Ba2Pb (space group Pnma), (001) slab, film thickness 21.2 Å
functional: r²SCAN
mean nearest-neighbour distance: 3.538 Å
film thickness t from the outermost nuclear positions: 20.03 Å
shortest interatomic contact: 3.394 Å

Ir2CoAl (space group P3m1), (11-20) slab, film thickness 4.1 Å
functional: GGA-PBEsol
mean nearest-neighbour distance: 2.429 Å
film thickness t from the outermost nuclear positions: 2.869 Å
shortest interatomic contact: 2.199 Å

IrCoAl2, thin (110)-oriented layer, ≈10 Å thick, Al → Si substitution at the outermost Al sites
functional: GGA-PBEsol
mean nearest-neighbour distance: 2.453 Å
thickness between the outermost atoms: 8.433 Å
distance from a substituted site to the nearest host atom in the film: 2.405 Å

IrSn4, thin (100)-oriented layer, ≈13 Å thick, Sn → Ge substitution at the outermost Sn sites
functional: GGA-PBEsol
mean nearest-neighbour distance: 2.626 Å
thickness between the outermost atoms: 11.48 Å
distance from a substituted site to the nearest host atom in the film: 2.396 Å

BaAu2GeTe4 (space group I222), (010) slab, film thickness 4.0 Å
functional: HSE
mean nearest-neighbour distance: 2.719 Å
film thickness t from the outermost nuclear positions: 2.961 Å
shortest interatomic contact: 2.597 Å

K4MgCdSn2 (space group P-6m2), (11-20) slab, film thickness 13.0 Å
functional: r²SCAN
mean nearest-neighbour distance: 3.186 Å
film thickness t from the outermost nuclear positions: 11.45 Å
shortest interatomic contact: 2.778 Å

Ca2LaBiO6 (space group R-3), (11-20) slab, film thickness 12.0 Å
functional: HSE
mean nearest-neighbour distance: 2.143 Å
film thickness t from the outermost nuclear positions: 10.60 Å
shortest interatomic contact: 1.987 Å

MgCo3Al2 (space group P4/mmm), (110) slab, film thickness 8.1 Å
functional: GGA-PBEsol
mean nearest-neighbour distance: 2.429 Å
film thickness t from the outermost nuclear positions: 6.756 Å
shortest interatomic contact: 2.325 Å

B3N2As (space group I-4m2), (100) slab, film thickness 7.1 Å
functional: r²SCAN
mean nearest-neighbour distance: 1.623 Å
film thickness t from the outermost nuclear positions: 6.638 Å
shortest interatomic contact: 1.488 Å

Ca2MoO5 (space group C2), (100) slab, film thickness 12.9 Å
functional: HSE
mean nearest-neighbour distance: 1.935 Å
film thickness t from the outermost nuclear positions: 11.83 Å
shortest interatomic contact: 1.757 Å

rock-salt InSe (space group Fm-3m), (001) surface, 8.7 Å film
functional: r²SCAN
mean nearest-neighbour distance: 2.922 Å
film thickness t from the outermost nuclear positions: 6.081 Å
shortest interatomic contact: 2.910 Å

Sc6AgTe2 (space group P-62m), (10-10) surface, 13.5 Å film
functional: r²SCAN
mean nearest-neighbour distance: 2.886 Å
film thickness t from the outermost nuclear positions: 11.51 Å
shortest interatomic contact: 2.747 Å

CoNi2 (space group P-3m1), (0001) slab, film thickness 12.0 Å
functional: GGA-PBEsol
mean nearest-neighbour distance: 2.433 Å
film thickness t from the outermost nuclear positions: 9.967 Å
shortest interatomic contact: 2.424 Å

Hf2TiMoSi2 (space group P2_1/m), (100) slab, film thickness 13.8 Å
functional: r²SCAN
mean nearest-neighbour distance: 2.596 Å
film thickness t from the outermost nuclear positions: 12.56 Å
shortest interatomic contact: 2.497 Å

CaO2 (calcium dioxide) (space group Immm), (001) slab, film thickness 13.7 Å
functional: HSE
mean nearest-neighbour distance: 1.767 Å
film thickness t from the outermost nuclear positions: 11.47 Å
shortest interatomic contact: 1.465 Å

Ca3N2 (tricalcium dinitride) (space group P-3m1), (10-11) slab, film thickness 8.9 Å
functional: HSE
mean nearest-neighbour distance: 2.374 Å
film thickness t from the outermost nuclear positions: 8.002 Å
shortest interatomic contact: 2.285 Å

TiVO4, thin (110)-oriented layer, thickness ≈ 14 Å, indexed as {112} in the underlying tetragonal cell, S substituted for the outermost O
functional: GGA-PBEsol
mean nearest-neighbour distance: 1.862 Å
thickness between the outermost atoms: 14.50 Å
distance from a substituted site to the nearest host atom in the film: 2.124 Å

Co2NiCu2 (space group R-3m), (10-11) slab, film thickness 6.4 Å
functional: r²SCAN
mean nearest-neighbour distance: 2.415 Å
film thickness t from the outermost nuclear positions: 5.679 Å
shortest interatomic contact: 2.365 Å

ZrNiGe (space group Pnma), (010) slab, film thickness 3.9 Å
functional: r²SCAN
mean nearest-neighbour distance: 2.457 Å
film thickness t from the outermost nuclear positions: 2.452 Å
shortest interatomic contact: 2.455 Å

Y2RuCo (space group Fm-3m), (110) slab, film thickness 11.8 Å
functional: GGA-PBEsol
mean nearest-neighbour distance: 2.786 Å
film thickness t from the outermost nuclear positions: 9.498 Å
shortest interatomic contact: 2.669 Å

Fe2Ir (space group C2/m), (100) slab, film thickness 8.3 Å
functional: r²SCAN
mean nearest-neighbour distance: 2.487 Å
film thickness t from the outermost nuclear positions: 7.244 Å
shortest interatomic contact: 2.409 Å

Pt4Ag, thin (101)-oriented layer, approximately 10 Å thick, {531} in cubic notation, with palladium replacing the outermost platinum
functional: GGA-PBEsol
mean nearest-neighbour distance: 2.666 Å
thickness between the outermost atoms: 8.931 Å
distance from a substituted site to the nearest host atom in the film: 2.634 Å

D023 MgAg3, (100) slab, film thickness 8.1 Å
functional: r²SCAN
mean nearest-neighbour distance: 2.860 Å
film thickness t from the outermost nuclear positions: 6.304 Å
shortest interatomic contact: 2.838 Å

CrZrCN (space group R3m), (11-20) slab, film thickness 4.7 Å
functional: GGA-PBEsol
remark: not the ground state
mean nearest-neighbour distance: 1.965 Å
film thickness t from the outermost nuclear positions: 3.366 Å
shortest interatomic contact: 1.790 Å